Calculated properties

formula & symmetry & case & functional & result \\
\hline
ZnCuAl4O8 & F-43m & at 2 GPa & PBEsol & mean density of states in a window of roughly ±0.4 eV centred on EF 0.244 states/eV per atom; degree of spin polarisation around EF -77.94 %; largest local spin magnetic moment μ_spin 0.606 Bohr magnetons \\
YWO4 & I41/a & - & rMS-RPBEl & mean density of states in a window of roughly ±0.4 eV centred on EF 0.536 states/eV per atom \\